DFT results

| compound | space group | system | functional | surface energy of the most stable (001) termination in the Ca-rich limit [J m⁻²] | (001) work function (most stable termination, Ca-rich limit) [eV] |
|---|---|---|---|---|---|
| Pd$_{2}$CaSi$_{2}$ | I4/mmm | face: (0 0 1), rich: Ca | r²SCAN | 0.91 | 2.52 |